First-principles data

DFT (PBE) run on monoclinic Ga6PAs2Sb3 in Pm, neutral native phosphorus interstitial, 24 atoms per supercell (remark: doubtful) finished: net magnetic moment of the simulation cell (spin only) = 0.115 μB, largest single-site spin moment (m_max) = 0.026 μB
DFT (PBEsol) run on CaNi2O4 in C2/c, neutral Ni vacancy, 28-atom cell finished: net magnetic moment of the simulation cell (spin only) = 1.999 μB, largest single-site spin moment (m_max) = 0.671 μB
optB86b-vdW run on trigonal ordered WSe1.25Te0.75 in P3m1, bismuth incorporated on the selenium sublattice (site 3 of 5), substitution level 1/15 (remark: doubtful) finished: net magnetic moment of the simulation cell (spin only) = 0.000 μB, largest single-site spin moment (m_max) = 0.000 μB
DFT (r2SCAN) run on stishovite (SiO2), neutral vacant silicon site, 24 atoms per supercell (remark: doubtful: the moment doesn't fit the electron count, so bands are partly filled on this k-mesh) finished: net magnetic moment of the simulation cell (spin only) = 3.877 μB, largest single-site spin moment (m_max) = 0.518 μB
DFT (PBEsol) run on monoclinic ordered Mg0.5Zn0.5SiN2 in Pc, neutral vacant silicon site (site 1 of 2), 32 atoms per supercell (remark: doubtful) finished: net magnetic moment of the simulation cell (spin only) = 4 μB
DFT (PBE) run on Pb3ZrTi2O9 in Pmm2, Cl substituting for O (site 3 of 6), 1 in 18 (remark: doubtful: the moment doesn't fit the electron count, so bands are partly filled on this k-mesh) finished: net magnetic moment of the simulation cell (spin only) = 0.611 μB, largest single-site spin moment (m_max) = 0.129 μB
DFT (PBE) run on trigonal Al2NP in P3m1, neutral phosphorus on the aluminum site (3-fold site), 36 atoms per supercell (remark: doubtful) finished: net magnetic moment of the simulation cell (spin only) = 0.222 μB, largest single-site spin moment (m_max) = 0.058 μB
DFT (PBE) run on orthorhombic InGaAlN3 in Imm2, neutral vacant indium site, 30 atoms per supercell finished: net magnetic moment of the simulation cell (spin only) = 3 μB, largest single-site spin moment (m_max) = 0.653 μB
DFT (PBEsol) run on monoclinic ZnS in Cm, antimony incorporated on the sulfur sublattice (site 1 of 5), substitution level 1/15 (remark: doubtful: the moment doesn't fit the electron count, so bands are partly filled on this k-mesh) finished: net magnetic moment of the simulation cell (spin only) = 0.750 μB, largest single-site spin moment (m_max) = 0.168 μB
DFT (PBE) run on rhombohedral LiYNCl in R3m, neutral vacant nitrogen site, 28 atoms per supercell finished: net magnetic moment of the simulation cell (spin only) = 0.999 μB, largest single-site spin moment (m_max) = 0.122 μB
DFT (PBE) run on hexagonal HfC in P63mc, nitrogen incorporated on the carbon sublattice (site 2 of 2), substitution level 1/16 (remark: doubtful) finished: net magnetic moment of the simulation cell (spin only) = 0.267 μB, largest single-site spin moment (m_max) = 0.012 μB
PBE+D3 run on Suzuki-type Li6MgCl8, neutral vacant chlorine site (5-fold site), 30 atoms per supercell finished: net magnetic moment of the simulation cell (spin only) = 1 μB, largest single-site spin moment (m_max) = 0.053 μB
DFT (LDA) run on rhombohedral Bi2FeAlO6 in R3, germanium incorporated on the bismuth sublattice (site 2 of 2), substitution level 1/8 (remark: not the ground state) finished: net magnetic moment of the simulation cell (spin only) = 19 μB, largest single-site spin moment (m_max) = 4.064 μB
DFT (PBE) run on tetragonal ordered Hf0.5Zr0.5SiO4 in I-4, fluorine incorporated on the oxygen sublattice (site 1 of 2), substitution level 1/16 finished: net magnetic moment of the simulation cell (spin only) = 1 μB, largest single-site spin moment (m_max) = 0.291 μB
DFT (PBEsol) run on α-Ga2O3, neutral vacant gallium site, 40 atoms per supercell finished: net magnetic moment of the simulation cell (spin only) = 2.998 μB, largest single-site spin moment (m_max) = 0.372 μB
DFT (r2SCAN) run on trigonal ordered Hf0.5Zr0.5S2 in P-3m1, phosphorus incorporated on the sulfur sublattice (next to 3 Hf), +1.5% (0001) epitaxial strain, dopant fraction 1/16 (remark: doubtful) finished: net magnetic moment of the simulation cell (spin only) = 0.312 μB, largest single-site spin moment (m_max) = 0.087 μB
optB88-vdW run on monoclinic ordered Hf0.5Zr0.5Br4 in P2, tellurium incorporated on the bromine sublattice (site 2 of 4), substitution level 1/32 finished: net magnetic moment of the simulation cell (spin only) = 1 μB, largest single-site spin moment (m_max) = 0.789 μB
DFT (r2SCAN) run on hexagonal LuH3O3 in P63, titanium incorporated on the lutetium sublattice, substitution level 1/4 finished: net magnetic moment of the simulation cell (spin only) = 1 μB, largest single-site spin moment (m_max) = 0.922 μB
WC run on tetragonal HfSnSi2O8 in I-4m2, boron incorporated on the silicon sublattice (site 1 of 2), B doping level: 25% finished: net magnetic moment of the simulation cell (spin only) = 1 μB, largest single-site spin moment (m_max) = 0.143 μB
MS2 run on triclinic ordered Hf0.75Zr0.25O2 in P1, neutral vacant hafnium site (site 1 of 3), 24 atoms per supercell finished: net magnetic moment of the simulation cell (spin only) = 4 μB, largest single-site spin moment (m_max) = 0.673 μB
DFT (PBE) run on orthorhombic ordered Mg0.5Zn0.5F2 in Cmmm, indium incorporated on the zinc sublattice, substitution level 1/4 (remark: doubtful: the moment doesn't fit the electron count, so bands are partly filled on this k-mesh) finished: net magnetic moment of the simulation cell (spin only) = 0.529 μB, largest single-site spin moment (m_max) = 0.237 μB
DFT (r2SCAN) run on trigonal Hf2N2S in P-3m1, vanadium incorporated on the hafnium sublattice, substitution level 1/12 finished: net magnetic moment of the simulation cell (spin only) = 1.004 μB, largest single-site spin moment (m_max) = 1.048 μB
BLYP run on AlBN2 in Pmc21, Si substituting for B, 1 in 16 finished: net magnetic moment of the simulation cell (spin only) = 1 μB, largest single-site spin moment (m_max) = 0.258 μB
RPBE run on tetragonal Ga2AlPAs2 in I-4m2, neutral vacant aluminum site, (001) biaxial strain ε = +2% (indexed on the ordered crystal's axes), 30 atoms per cell (remark: doubtful: the moment doesn't fit the electron count, so bands are partly filled on this k-mesh) finished: net magnetic moment of the simulation cell (spin only) = 0.757 μB, largest single-site spin moment (m_max) = 0.049 μB
DFT (PBEsol) run on epsilon-FeSi in P213, Mn substituting for Fe, 12.5% Mn finished: net magnetic moment of the simulation cell (spin only) = 1.001 μB, largest single-site spin moment (m_max) = 0.502 μB
DFT (LDA) run on monoclinic ZrS3 in P21/m, vanadium incorporated on the zirconium sublattice, 25% V doping, +2% biaxial strain in the (001) plane finished: net magnetic moment of the simulation cell (spin only) = 1 μB, largest single-site spin moment (m_max) = 1.068 μB
RPBE run on tetragonal ordered Ge0.5Si2.5N4 in I-4, aluminum incorporated on the silicon sublattice (site 2 of 2), substitution level 1/10 finished: net magnetic moment of the simulation cell (spin only) = 1 μB, largest single-site spin moment (m_max) = 0.034 μB
DFT (r2SCAN) run on trigonal Zn3In2Te6 in P3m1, cadmium incorporated on the indium sublattice (4-fold site), substitution level 1/6 (remark: doubtful: the moment doesn't fit the electron count, so bands are partly filled on this k-mesh) finished: net magnetic moment of the simulation cell (spin only) = 0.556 μB, largest single-site spin moment (m_max) = 0.055 μB
r2SCAN+D3(BJ)-ATM run on trigonal Cd6Se5Te in P3m1, indium incorporated on the cadmium sublattice (site 3 of 6), substitution level 1/18 (remark: doubtful: the moment doesn't fit the electron count, so bands are partly filled on this k-mesh) finished: net magnetic moment of the simulation cell (spin only) = 0.563 μB, largest single-site spin moment (m_max) = 0.104 μB
DFT (r2SCAN) run on Mg2Zn3O5 in Imm2, N substituting for O (site 3 of 3), 10% N (remark: doubtful) finished: net magnetic moment of the simulation cell (spin only) = 1 μB, largest single-site spin moment (m_max) = 0.585 μB
rev-vdW-DF2 run on WMoO6 in P21/m, N substituting for O (site 6 of 6), 4.17% N finished: net magnetic moment of the simulation cell (spin only) = 1 μB, largest single-site spin moment (m_max) = 0.509 μB
DFT (PBEsol) run on trigonal Sn3Ge4Si5 in P3m1, neutral vacant silicon site (site 4 of 5), 36 atoms per supercell (remark: doubtful) finished: net magnetic moment of the simulation cell (spin only) = 0.094 μB